Computed values

When TlMo3Se3 [P6_3/m] is calculated with DFT-r2SCAN, the shear modulus is 20.5 GPa, the modulus of elasticity is 52.7 GPa, the Poisson's ratio ν is 0.28, the mass per unit volume is 7.45 g/cm³, the modulus of hydrostatic compression is 31.7 GPa and the universal anisotropy index A^U is 4.6.
We ran r2SCAN+rVV10 on MnSn3Te4 [Cmmm] and found that its shear modulus is 28.2 GPa, its modulus of elasticity is 71.0 GPa, its Poisson's ratio ν is 0.26, its mass per unit volume is 6.41 g/cm³, its modulus of hydrostatic compression is 49.0 GPa and its universal anisotropy index A^U is 1.9.
When V3Cr2Ru [P4/mmm] is calculated with DFT-r2SCAN, the shear modulus is 95.7 GPa, the modulus of elasticity is 242 GPa, the Poisson's ratio ν is 0.27, the mass per unit volume is 7.71 g/cm³, the modulus of hydrostatic compression is 172 GPa and the universal anisotropy index A^U is 0.55.
We ran DFT-r2SCAN on YAuSb [P6_3/mmc] and found that its shear modulus is 34.9 GPa, its modulus of elasticity is 91.3 GPa, its Poisson's ratio ν is 0.31, its mass per unit volume is 9.17 g/cm³, its modulus of hydrostatic compression is 75.6 GPa and its universal anisotropy index A^U is 0.59.